When Ti2Pt2Ni2InAl in P-4m2, no. 115 is calculated with GGA-PBEsol (remark: without LO-TO splitting), the top zone-centre optical mode is 329 cm^-1. We ran HSE on the zirconium titanium silver nitride ZrTi2AgN in P4/mmm, no. 123 (+2% axial strain along [110] at fixed cross-section) (remark: without LO-TO splitting) and found that its top zone-centre optical mode is 610 cm^-1. We ran PET-OMAD-S (machine-learned potential) on rock-salt ZrC in Fm-3m (-3% biaxial strain in the (110) plane) (remark: without LO-TO splitting) and found that its top zone-centre optical mode is 513 cm^-1. When unstrained ZrC (Fm-3m) is measured, the zone-centre TO phonon is 13 THz (zone-centre optical mode, TO and LO not distinguished). When the Co-Rh-Ni compound CoRh2Ni in I-4m2, no. 119 (at the lattice parameters of CoRh2Pt) is calculated with r²SCAN (remark: without LO-TO splitting), the top zone-centre optical mode is 192 cm^-1. When GaAl3As2Bi2 in P3m1 is calculated with GGA-PBEsol (remark: without LO-TO splitting), the top zone-centre optical mode is 342 cm^-1. When Sn2Si2CGe3 in Pmm2, no. 25 is calculated with PET-OMat-S (machine-learned potential) (remark: without LO-TO splitting), the top zone-centre optical mode is 479 cm^-1. When Zn5S2SeTe2 in Cm, no. 8 ((001) biaxial strain, ε = -2%) is calculated with r²SCAN (remark: without LO-TO splitting), the top zone-centre optical mode is 311 cm^-1. When Na2HgSiS4 in I-42m, no. 121 is calculated with vdW-DF3-opt2 (remark: without LO-TO splitting), the top zone-centre optical mode is 516 cm^-1. We ran PET-OMat-S (machine-learned potential) on dicobalt boride in I4/mcm, no. 140 (at 8 GPa) (remark: without LO-TO splitting) and found that its top zone-centre optical mode is 548 cm^-1. We ran HISS on L12 AuNi3 (remark: without LO-TO splitting) and found that its top zone-centre optical mode is 262 cm^-1. When the magnesium mercury telluride MgHg6Te7 in R3m, no. 160 is calculated with PET-MAD-S 1.6+D3(BJ) (machine-learned potential) (remark: without LO-TO splitting), the top zone-centre optical mode is 268 cm^-1. We ran HSE on the Ta-Mn-Ir-Al compound TaMnIrAl in F-43m, no. 216 (+1.5% axial strain along [111] at fixed cross-section) (remark: without LO-TO splitting) and found that its top zone-centre optical mode is 318 cm^-1. When BiAlO2S in P4mm, no. 99 is calculated with MACE-MPA-0 (machine-learned potential) (remark: without LO-TO splitting), the top zone-centre optical mode is 518 cm^-1. We ran GGA-PBEsol on the lead zinc sulfide Pb4ZnS5 in R-3m, no. 166 (remark: without LO-TO splitting) and found that its top zone-centre optical mode is 246 cm^-1. We ran r2SCAN+D3(BJ) on HfAs2O6F2 in P-3m1, no. 164 (at the lattice parameters of HfP2O6F2) (remark: doubtful: two programs disagree under rVV10; without LO-TO splitting) and found that its top zone-centre optical mode is 1099 cm^-1. When TlSiS3 in P-31m, no. 162 ((0001) biaxial strain, ε = +1.5%) is calculated with PET-OMAD-S+D3(BJ) (machine-learned potential) (remark: without LO-TO splitting), the top zone-centre optical mode is 533 cm^-1. When the Fe-In-Al compound FeInAl2 in I4/mmm, no. 139 is calculated with r²SCAN (remark: doubtful; without LO-TO splitting), the top zone-centre optical mode is 296 cm^-1. We ran r²SCAN on the cobalt aluminum germanide Co4Al3Ge in P4/mmm, no. 123 ((001) biaxial strain, ε = -2%) (remark: without LO-TO splitting) and found that its top zone-centre optical mode is 374 cm^-1. We ran MACE-MPA-0 (machine-learned potential) on the V-Ir-Co compound VIrCo in P63/mmc, no. 194 ((0001) biaxial strain, ε = +0.75%) (remark: without LO-TO splitting) and found that its top zone-centre optical mode is 210 cm^-1. We ran GGA-PBEsol on Cs5K3S2Se2 in Cm (remark: without LO-TO splitting) and found that its top zone-centre optical mode is 173 cm^-1. When Cd5S3Se2 in I-4m2, no. 119 is calculated with HSE (remark: without LO-TO splitting), the top zone-centre optical mode is 283 cm^-1. When Ge2STe3 in Cm (on the lattice of Si2STe3) is calculated with r2SCAN+D3(BJ) (remark: without LO-TO splitting), the top zone-centre optical mode is 393 cm^-1. When ScPt in Cmcm is calculated with GGA-PBEsol (remark: without LO-TO splitting), the top zone-centre optical mode is 225 cm^-1. We ran GGA-PBEsol on the yttrium silver oxide YAgO2 in P2/m, no. 10 (remark: without LO-TO splitting) and found that its top zone-centre optical mode is 557 cm^-1.